Q: What does DFT-r2SCAN give for monoclinic CaCr2Ga2O7 (space group C2/c, #15)?
A: The largest spin moment on one atom is 2.870 μB.

Task: estimate the DFT-PBEsol result for hexagonal NaNbS2 (space group P63/mmc, #194) (+3% (10-10) biaxial strain).
Answer: mean electron effective mass 0.54 electron masses

Task: estimate the DFT-PBE result for a two-dimensional structure of In2NCl.
Answer: theoretical band gap 0.9 eV

Q: What does revPBE give for B2 CoAl (space group Pm-3m, #221) (P = 6 GPa)?
A: The density of states within about 0.2 eV of the Fermi level is 0.421 states/eV per atom.

Q: What does DFT-PBE give for trigonal InBN2 (space group P3m1, #156)?
A: The theoretical band gap is 0.0 eV.

Q: What does DFT-PBE give for monoclinic CoNi5Al6 (space group P2/m, #10) (-0.8% (001) biaxial strain)?
A: The net magnetic moment is 0.0 μB per atom.

Q: What does DFT-PBEsol give for monoclinic ordered Zr0.5Ti0.5O2 (space group P21/m, #11)?
A: The volume is 11 Å³ per atom.

Q: What does DFT-r2SCAN give for rhombohedral LiInCl2 (space group R-3m, #166) (P = 9 GPa)?
A: The theoretical band gap is 0.7 eV.